Computed values

crystal	symmetry	theory	result
trigonal EuLi₂O₄Si	P3₁21	r2SCAN meta-GGA	rms displacement at 298 K (Li, c) 0.100 Å; rms displacement at 298 K (Li, perpendicular to c) 0.100 Å; rms displacement at 298 K (Eu, c) 0.075 Å; rms displacement at 298 K (Eu, perpendicular to c) 0.078 Å; rms displacement at 298 K (Si, c) 0.064 Å; rms displacement at 298 K (Si, perpendicular to c) 0.064 Å
rhombohedral rubidium hexafluoroantimonate	R3̄	r2SCAN meta-GGA	rms displacement at 298 K (Rb, c) 0.168 Å; rms displacement at 298 K (Rb, perpendicular to c) 0.156 Å; rms displacement at 298 K (Sb, c) 0.149 Å; rms displacement at 298 K (Sb, perpendicular to c) 0.123 Å; rms displacement at 298 K (F, c) 0.201 Å; rms displacement at 298 K (F, perpendicular to c) 0.170 Å
tetragonal Ba₃GeO₅	P4/ncc	r2SCAN meta-GGA	rms displacement at 298 K (Ba, c) 0.096 Å; rms displacement at 298 K (Ba, perpendicular to c) 0.094 Å; rms displacement at 298 K (Ge, c) 0.067 Å; rms displacement at 298 K (Ge, perpendicular to c) 0.081 Å; rms displacement at 298 K (O, c) 0.115 Å; rms displacement at 298 K (O, perpendicular to c) 0.123 Å
RuPS	P21/c	r2SCAN meta-GGA	rms displacement at 298 K (S, a) 0.056 Å; rms displacement at 298 K (S, b) 0.055 Å; rms displacement at 298 K (S, c) 0.055 Å
monoclinic FeGe₂MgO₆	C2/c	r²SCAN+U	rms displacement at 298 K (Mg, a) 0.082 Å; rms displacement at 298 K (Mg, b) 0.078 Å; rms displacement at 298 K (Mg, c) 0.072 Å; rms displacement at 298 K (Fe, a) 0.077 Å; rms displacement at 298 K (Fe, b) 0.070 Å; rms displacement at 298 K (Fe, c) 0.070 Å
monoclinic chromyl fluoride	P2₁/c	r²SCAN+rVV10	rms displacement at 298 K (Cr, a) 0.121 Å; rms displacement at 298 K (Cr, b) 0.122 Å; rms displacement at 298 K (Cr, c) 0.104 Å; rms displacement at 298 K (O, a) 0.153 Å; rms displacement at 298 K (O, b) 0.151 Å; rms displacement at 298 K (O, c) 0.154 Å
tetragonal CaCu₂O₄	I4₁/a	r2SCAN meta-GGA	rms displacement at 298 K (Ca, c) 0.073 Å; rms displacement at 298 K (Ca, perpendicular to c) 0.079 Å; rms displacement at 298 K (Cu, c) 0.056 Å; rms displacement at 298 K (Cu, perpendicular to c) 0.069 Å; rms displacement at 298 K (O, c) 0.068 Å; rms displacement at 298 K (O, perpendicular to c) 0.084 Å
Ba2ZrF8	Pnma	r2SCAN meta-GGA	rms displacement at 298 K (Ba, a) 0.103 Å; rms displacement at 298 K (Ba, b) 0.096 Å; rms displacement at 298 K (Ba, c) 0.089 Å; rms displacement at 298 K (Zr, a) 0.087 Å; rms displacement at 298 K (Zr, b) 0.078 Å; rms displacement at 298 K (Zr, c) 0.076 Å
rhombohedral F₂La₂OSe	R3̄m	r2SCAN meta-GGA	rms displacement at 298 K (La, c) 0.075 Å; rms displacement at 298 K (La, perpendicular to c) 0.072 Å; rms displacement at 298 K (O, c) 0.084 Å; rms displacement at 298 K (O, perpendicular to c) 0.093 Å; rms displacement at 298 K (Se, c) 0.078 Å; rms displacement at 298 K (Se, perpendicular to c) 0.089 Å
trigonal lanthanum borogermanate	P3₁	r2SCAN meta-GGA	rms displacement at 298 K (La, c) 0.071 Å; rms displacement at 298 K (La, perpendicular to c) 0.072 Å; rms displacement at 298 K (Ge, c) 0.058 Å; rms displacement at 298 K (Ge, perpendicular to c) 0.067 Å; rms displacement at 298 K (B, c) 0.066 Å; rms displacement at 298 K (B, perpendicular to c) 0.072 Å
orthorhombic potassium tetrathiophosphate	Pnma	r²SCAN+rVV10	rms displacement at 298 K (K, a) 0.159 Å; rms displacement at 298 K (K, b) 0.182 Å; rms displacement at 298 K (K, c) 0.157 Å; rms displacement at 298 K (P, a) 0.112 Å; rms displacement at 298 K (P, b) 0.121 Å; rms displacement at 298 K (P, c) 0.112 Å
monoclinic Se₂TeZn₃	Cc	r²SCAN+rVV10	rms displacement at 298 K (Zn, a) 0.116 Å; rms displacement at 298 K (Zn, b) 0.115 Å; rms displacement at 298 K (Zn, c) 0.118 Å; rms displacement at 298 K (Te, a) 0.099 Å; rms displacement at 298 K (Te, b) 0.098 Å; rms displacement at 298 K (Te, c) 0.102 Å
Mn2CoGa	Imm2	r2SCAN meta-GGA	rms displacement at 298 K (Ga, a) 0.074 Å; rms displacement at 298 K (Ga, b) 0.078 Å; rms displacement at 298 K (Ga, c) 0.080 Å
trigonal O₂SSr₂TeZn₂	P3m1	r2SCAN meta-GGA	rms displacement at 298 K (Sr, c) 0.111 Å; rms displacement at 298 K (Sr, perpendicular to c) 0.091 Å; rms displacement at 298 K (Zn, c) 0.097 Å; rms displacement at 298 K (Zn, perpendicular to c) 0.114 Å; rms displacement at 298 K (O, c) 0.097 Å; rms displacement at 298 K (O, perpendicular to c) 0.101 Å
orthorhombic C₁₃H₁₄Cl₂CoN₂	Imm2	r²SCAN+rVV10	rms displacement at 298 K (Cl, a) 0.155 Å; rms displacement at 298 K (Cl, b) 0.178 Å; rms displacement at 298 K (Cl, c) 0.172 Å
rhombohedral O₆TiY₂Zn	R3	r2SCAN meta-GGA	rms displacement at 298 K (O, c) 0.088 Å; rms displacement at 298 K (O, perpendicular to c) 0.079 Å